Calculated properties

When the complex formed by boron replacing gallium and a vacant gallium site in wurtzite GaN (P6$_3$mc) (charge -3, C1 symmetry, local vibrational mode: the 5th highest of 6 found about its light atoms, in a phonon gap) is calculated with DFT-r2SCAN (remark: the defect has a further local mode, which wasn't calculated; further local modes may be missing), the fractional contribution of the defect's boron atom to the kinetic energy of the mode is 0.27, the squared amplitude of the normalised mass-weighted eigenvector on one N atom at a distance of 1.73 Å from the defect B is 0.17, the mode kinetic energy fraction on N at 1.70 Å from the defect B atom (higher value of 2 such neighbors) is 0.17, the mode kinetic energy fraction on N at 1.70 Å from the defect B atom (lower value of 2 such neighbors) is 0.13, the squared amplitude of the normalised mass-weighted eigenvector on one N atom at a distance of 1.51 Å from the defect B is 0.04 and the polar angle θ of the displacement relative to c (defect B) is 25 degrees. We ran ωB97M-V//ωB97X-D3(BJ) on Ru(CO)$_3$⁺ → CO⁺ + Ru(CO)$_2$ (gas phase) (remark: not checked against measurements; unsure, as CCSD(T) disagrees) and found that its 0 K dissociation energy is 8.59 eV. We ran r²SCAN-D4/SMD//B3LYP-D4 on the HF-induced splitting of the Si–N bond in a water-solvated silicon nitride cluster (Si(OH)F$_2$-NHSiH$_3$) (3 further explicit waters, etchant at 1 mol/L, associative path) (remark: this method missed its lab check; no saddle was found, so a constrained structure stands in for it) and found that its relative Gibbs energy of TS3 (Si-N scission, 25 °C, separated reactants = 0) is -11.3 kJ/mol. When gaseous TiCpCl2 (name: dichloro(cyclopentadienyl)titanium) is calculated with binary-encounter-Bethe (BEB) theory on Hartree-Fock orbitals with an ωB97M-V threshold (remark: not checked against measurements; Hartree-Fock's electronic state may differ from DFT's), the maximum total ionisation cross section by electron impact is 19.7 Å² and the electron impact energy at maximum σ$_{ion}$ is 74 eV. We ran r²SCAN+rVV10 on an adsorbed aluminum cluster of 6 atoms on the clean W-terminated WC(0001) surface (lowest form found, unreacted with the surface) (remark: this method missed its lab check; a much lower form may have been missed; a larger cell may hold a lower, longer shape) and found that its energy released per atom when isolated adatoms aggregate into the cluster (positive if exothermic) is 1.12 eV, its energy to remove one atom from the cluster as an isolated adatom is 1.77 eV, its E$_{form}$ per atom (vs. bulk metal) is -0.78 eV, its binding energy per atom relative to free atoms (positive = bound) is 4.52 eV, its ΔE of fission into supported clusters of size 4 and 2 is 2.01 eV and its ΔE of fission into supported clusters of size 3 and 3 is 1.44 eV. When an O atom (bonded to 4 In; 3.08 Å from the defect) at an O vacancy holding one H (charge +1; as H on metal; the missing O was bonded to 2 In and 1 Ga; nearest metals In at 1.9 Å, In at 2.1 Å, Ga at 2.6 Å, Ga at 3.1 Å and Ga at 3.3 Å) in amorphous In-Ga oxide (In:Ga = 2:1) is calculated with DFT-r2SCAN (remark: not checked against measurements; a learned potential made the glass; without the cell's charged background, about 0.2 eV higher per unit of positive charge; with the core hole its sign may differ), the initial-state chemical shift of the O 1s binding energy from its mean in the defect-free film is -0.16 eV and the defect-induced initial-state shift in the O 1s binding energy of the same atom is -0.09 eV. When CF2 adsorbed on bare NiAl(110) (coverage 1.08 per nm², intact) is calculated with vdW-DF2 (remark: the same calculation in r2SCAN+rVV10 missed its lab check; at best metastable, as a reacted form is lower in r2SCAN+rVV10), the adsorption energy E$_{ads}$ (negative = exothermic) is -1.24 eV. When interstitial tantalum diffusion in monoclinic HfO$_2$ (path: the lowest for long-range travel along one line, charge +2) is calculated with DFT-PBEsol (remark: a rival form or path lies close; not checked against measurements), the ΔV$_m$ (> 0 if the migration barrier rises under compression) is 0.3 Å3. When Al(CH3CH(CH2)CH3)2(Me-amd) adsorbed on Al/Ir-terminated IrAl(110) (Me-amd: N,N'-dimethylacetamidinate) is calculated with optB88-vdW//rev-vdW-DF2 (remark: the same calculation in rev-vdW-DF2 missed its lab check on binding energies), the harmonic free energy of adsorption at 10 Pa and 200 °C is -0.66 eV, the harmonic free energy of adsorption at 10 Pa and 300 °C is -0.30 eV and the harmonic free energy of adsorption at 10 Pa and 400 °C is 0.06 eV. We ran LAK on r²SCAN geometries on an O atom (bonded to 1 In, 1 Ga and 1 Zn; 3.73 Å from the defect) at an O vacancy holding one H (charge -1; as H on metal; the missing O was bonded to 3 In and 1 Ga; nearest metals Ga at 2.0 Å, In at 2.2 Å, In at 2.3 Å, In at 2.7 Å and In at 3.0 Å) in amorphous InGaZnO4 of low density (5.53 g/cm³) (remark: such values missed their lab check; a learned potential made the glass; metals trap two of the electrons, and in HSE06 such forms are almost never as stable as charge +1; the sign means little, as η is near 1) and found that its ¹⁷O C_Q is -4.97 MHz. When a gain peak (mostly the C-H stretch of CH3 bonded to N) in the infrared difference spectrum (after less before, reacting groups only, field normal to the surface, 20 cm-1 line width) of the step N-H* + Hf(NEtMe)4 → N-Hf(NEtMe)3* + HNEtMe on AlN(10$\bar{1}$0) with all Al on-top sites singly occupied by NH$_2$ and all N on-top sites by H (0.9 nm² cell) is calculated with r²SCAN+rVV10 (remark: noisy force constants; the product may have lower forms), the vibrational frequency in the harmonic approximation is 2968 cm^-1. When (CH3)2NNH2* → N(CH3)2* + NH2* on Rh(111) is calculated with RPBE//rev-vdW-DF2 (remark: not checked against measurements), the energy of reaction with all species adsorbed separately is -0.96 eV. When the reaction (MeCp)* → cyclo[C(CH2)CHCHCHCH]* + H* on Al/Sc-terminated Al3Sc(111) is calculated with optB88-vdW//rev-vdW-DF2 (remark: not checked against measurements), the energy of reaction with all species adsorbed separately is 0.08 eV. When the breaking of the Ge-Si bond in a cluster model of SiGe, Ge(GeH$_3$)$_2$(OH)-SiH$_3$, on reaction with OH⁻ in the aqueous phase (3 further explicit waters, etchant at 1 mol/L, associative path) is calculated with ωB97M-V/C-PCM//B3LYP-D4 (remark: this method missed its lab check), the product-complex free energy at 25 °C, referenced to the free reactants is 2.7 kJ/mol. When pyridine adsorbed on Si(100)-(2×1), with one F on each dimer atom (coverage 0.85 per nm², intact) is calculated with r²SCAN+rVV10 (remark: at best metastable, as a reacted form is lower in r2SCAN+rVV10), the shortest N_ads–Si_surf bond distance is 1.93 Å, the largest C-N bond length change upon adsorption is 0.012 Å and the largest adsorption-induced change in C-C bond length is -0.011 Å. When the elementary step cyclo[CH(CH$_2$CH$_3$)CH$_2$CH$_2$CH$_2$CH$_2$CH$_2$]* → cyclo[C(CH$_2$CH$_3$)CH$_2$CH$_2$CH$_2$CH$_2$CH$_2$]* + H* on the Ru(10$\bar{1}$1) surface is calculated with harmonic transition-state theory on optB88-vdW//rev-vdW-DF2 (remark: the same calculation in rev-vdW-DF2 missed its lab check on barriers), the log10 of the forward rate constant in s⁻¹ at 200 °C is 3.4, the log10 of the forward rate constant in s⁻¹ at 300 °C is 5.0, the log10 of the forward rate constant in s⁻¹ at 400 °C is 6.1, the 300 °C reverse rate constant per site at unit coverages, log10(k/s⁻¹) is 6.4 and the log10 of the probability of reaction per surface impingement from the gas at 300 °C is -1.8. When zirconium replacing zinc in wurtzite ZnO (charge +2, no free-carrier scattering, 1e20 defects/cm³) is calculated with r²SCAN + T-matrix and Boltzmann transport (remark: this method missed its lab check on dopants that give free carriers; the defect's scattering is probably a little low; the change in the bonds probably reaches beyond the atoms calculated; the longest shear waves are probably too slow), the mean phonon-defect scattering rate τ⁻¹ at a frequency of 0.5 THz is 1.4 ns⁻¹ and the mean phonon-defect scattering rate τ⁻¹ at a frequency of 1 THz is 24 ns⁻¹. When an O atom (bonded to 2 Si at 1.65 Å with an angle of 113°; 1.6 Å into the amorphous SiO2 from the interface) in a stack of amorphous SiO$_2$ with an orthorhombic Hf$_{0.5}$Zr$_{0.5}$O$_2$(100) overlayer is calculated with r²SCAN ΔSCF on HSE06 geometries (remark: atoms' shifts narrowly missed their lab check; one small model of the interface; the alloy is an ordered stand-in; includes this model's interface dipole), the O 1s binding energy minus its mean value inside the orthorhombic Hf$_{0.5}$Zr$_{0.5}$O$_2$ is 1.61 eV. When gaseous SiMe(NC4H8) (name: methyl(pyrrolidino)silicon) is calculated with binary-encounter-Bethe (BEB) theory on Hartree-Fock orbitals with an ωB97M-V threshold (remark: not checked against measurements), the total electron-impact ionization cross section Q$_{ion}$(50 eV) is 17.5 Å², the total electron-impact ionization cross section Q$_{ion}$(70 eV) is 18.3 Å², the total electron-impact ionization cross section Q$_{ion}$(100 eV) is 17.7 Å², the total electron-impact ionization cross section Q$_{ion}$(200 eV) is 13.8 Å², the total electron-impact ionization cross section Q$_{ion}$(500 eV) is 8.01 Å² and the total electron-impact ionization cross section Q$_{ion}$(1000 eV) is 4.83 Å². We ran DFT-r2SCAN on a Zn atom (neighbours O at 1.94, 1.97, 2.00, 2.23 and 2.45 Å; nearest metal Zn at 2.82 Å; 5.32 Å from the defect) at an O vacancy holding one H (charge 0; as H on metal; the missing O was bonded to 1 In, 1 Ga and 2 Zn; nearest metals Ga at 1.8 Å, Zn at 2.3 Å, In at 2.5 Å, Zn at 2.5 Å and Ga at 3.4 Å) in amorphous indium gallium zinc oxide with an atomic ratio of In:Ga:Zn = 1:1:2 (remark: not checked against measurements; a learned potential made the glass; the isotropic part lacks core polarization; this form is never the stable one in HSE06) and found that its isotropic part of the ⁶⁷Zn hyperfine interaction is 7.8 MHz, its smallest-magnitude principal value of the ⁶⁷Zn hyperfine tensor is 6.7 MHz, its intermediate-magnitude principal value of the ⁶⁷Zn hyperfine tensor is 7.3 MHz and its principal value of A(⁶⁷Zn) with the largest magnitude is 9.4 MHz. When a Ga dangling bond back-bonded to three N atoms near the interface of SiO$_2$ on the polar faces of GaN (0.7 Å into the GaN from interface 1, the Ga face, (0001), of GaN against SiO2) is calculated with DFT-r2SCAN (remark: one site in one model; the same calculation in HSE06 failed its lab check on Si and SiC), the Fermi level position above the GaN VBM where the stable charge state changes between +1 and 0 is 2.31 eV. We ran B2GP-PLYP-D3(BJ)//ωB97X-D3(BJ) on the gas-phase dissociative ionization e⁻ + 1-C6H12 → CH2CHCH2CH2CH2 + CH3⁺ + 2 e⁻ (parent molecule: 1-hexene) (remark: this method's mean absolute error is over its lab check's limit) and found that its thermodynamic threshold energy at 0 K is 13.45 eV. We ran transition-state theory on optB88-vdW//r²SCAN+rVV10 on the reaction Ru(tmm)(CO)3 → Ru(tmm)(CO)2* + CO (Ru(tmm)(CO)3 = tricarbonyl(trimethylenemethane)ruthenium) on OH-terminated amorphous SiO$_2$ (4.1 OH nm⁻²) (1.45 nm² cell, gas at 10 Pa) (remark: r2SCAN+rVV10 missed its lab check on sticking probabilities; one patch of a glass that a learned potential made; the adsorbed and transition states count from slightly different forms of the surface; the saddle may be that of another motion; the slab has a lower form; with estimated vibrations) and found that its log10 of the site-normalised net rate (s⁻¹) at 150 °C, parallel reactions not considered is -10.4, its log10 of the site-normalised net rate (s⁻¹) at 250 °C, parallel reactions not considered is -8.8, its log10 of the site-normalised net rate (s⁻¹) at 350 °C, parallel reactions not considered is -7.6 and its log10 of the site-normalised net rate (s⁻¹) at 450 °C, parallel reactions not considered is -6.8. When AlMe2Cl on clean Ni(111) (coverage 1.20 per nm², reacted: split into AlCH3Cl (on Ni) and CH3 (on Ni), 1 Al-C bond opened) is calculated with r²SCAN+rVV10, the shortest Al_ads–Ni_surf bond distance is 2.35 Å, the shortest Cl_ads–Ni_surf bond distance is 2.37 Å and the shortest C_ads–Ni_surf bond distance is 2.10 Å. We ran CCSD(T)//ωB97X-D3(BJ) on dissociative electron attachment to gas-phase GeFCl$_2$ yielding Cl⁻ and GeFCl (remark: not checked against measurements) and found that its thermodynamic threshold energy at 0 K is -1.78 eV. When the gas-phase dissociative ionization e⁻ + PH(OH) → P(OH) + H⁺ + 2 e⁻ is calculated with ωB97M-V//ωB97X-D3(BJ) (remark: not checked against measurements), the thermodynamic threshold energy at 0 K is 16.60 eV. When the model's only O atom bonded to one H and one Si in the amorphous SiO2 in a stack of atomistic model 2 of SiO$_2$ on the (001) surface of silicon is calculated with PBEsol on HSE06 geometries (remark: atoms' shifts narrowly missed their lab check; one small model of the interface), the O 1s ΔBE (initial state) vs. the a-SiO$_2$ interior average is -0.38 eV. We ran r²SCAN+rVV10 on MoCl5 adsorbed on clean (111) surface of platinum (1.07 nm² cell) (remark: includes a change of the surface's moments; its electronic state is in doubt) and found that its adsorption energy for molecular (undissociated) adsorption, negative if favourable is -3.28 eV. When a C atom (in C2H5; bonded to 2 H and C, and to Al of the surface) of reacted ZnEt2 (split into C2H5Zn (on O) and C2H5 (on Al)) on bare (0001) surface of α-Al$_2$O$_3$ (coverage 0.73 per nm²) is calculated with HSE06 ΔSCF on r²SCAN+rVV10 geometries (remark: not checked against measurements; other products may be lower), the core-level C 1s binding-energy shift (relative to C bonded to 2 H, C and Zn in gaseous ZnEt2) is -1.68 eV. We ran B3LYP-D4/C-PCM on the intermediate in the aqueous cleavage of the Si-C bond of Si(OH)3-CH2OH (a cluster model of a low-k film, as made or after a plasma) by acid hydrolysis with H3O⁺ (3 further explicit waters, etchant at 1 mol/L, dissociative path; at this point: with the bond broken and nothing in its place) and found that its internuclear distance of the scissile Si–C bond to the leaving group is 4.687 Å. We ran ωB97M(2)//PBE0-D3(BJ) on the gas-phase reaction GaH2(NEtMe) → GaH + HNEtMe (remark: not checked against measurements) and found that its one-step activation enthalpy at 298 K is 253.7 kJ/mol. When O trapped at a vacancy of Al in TiAl3 (I4/mmm) (the lowest of the inequivalent Al sites, O next to 2 Al and 2 Ti) is calculated with DFT-r2SCAN (remark: rough, from a coarse k-mesh), the trace of the relaxation volume tensor is 1.7 Å3.